DFT results

At the PBEsol level, Ti3W3Al2C4 (P3m1, no. 156) (remark: doubtful: it includes the strain energy of another functional's geometry) shows a ΔEf of -0.55 eV/atom.
According to PBE, TiNbO4 (Cmmm, no. 65) has a ΔEf of -2.92 eV/atom.
At the MACE-MPA-0 (machine-learned potential) level, Mg4PbP2Bi2 (P4/mmm) shows a ΔEf of -0.20 eV/atom.
According to PBE, AlBP2 (P-4m2, no. 115) has a ΔEf of -0.27 eV/atom.
At the PBE level, La5AlO9 (R3, no. 146) shows a ΔEf of -3.34 eV/atom.
At the LDA level, CrNb3S6 (P6_322, no. 182) (moments aligned ferromagnetically) (remark: doubtful: it includes the strain energy of another functional's geometry) shows a ΔEf of -1.27 eV/atom.
According to r²SCAN, MnCoNi6 (Pmm2, no. 25) (remark: doubtful: it includes the strain energy of another functional's geometry) has a ΔEf of -0.07 eV/atom.
According to PBE, Li6LaYAs4 (P2/m) has a ΔEf of -1.02 eV/atom.
At the PBEsol level, Ba2Cu3As2O2 (I4/mmm, no. 139) shows a ΔEf of -1.08 eV/atom.
According to LDA, TiHfMoSi6 (P2) (remark: doubtful: it includes the strain energy of another functional's geometry) has a ΔEf of -0.59 eV/atom.
According to r²SCAN, In4Ga2PSb5 (P3m1, no. 156) has a ΔEf of -0.22 eV/atom.
According to PBE+U, CaCr2F10 (C2, no. 5) has a ΔEf of -3.04 eV/atom.